At the BEEF-vdW on rev-vdW-DF2 geometries level, an ordered monolayer of the thiol C2H6S (R-SH → RS* + ½ H2, R = ethyl) on bare Ni(111) (5.5 molecules per nm², 2 per cell) (remark: not checked against measurements; uncertain by about 0.2 μB) shows a coating-induced spin moment change of the ferromagnetic slab of -0.3 μB per molecule.
At the ωB97M-V//r2SCAN+rVV10 level, Sr(C5Me5)2 adsorbed on α-cristobalite SiO2(101) with 4.9 single silanols per nm² (non-dissociative adsorption, θ = 0.61 nm⁻²) (remark: the same calculation in r2SCAN+rVV10 missed its lab check; at best metastable, as a reacted form is lower in r2SCAN+rVV10) shows an adsorption energy (negative if bound) of -1.43 eV.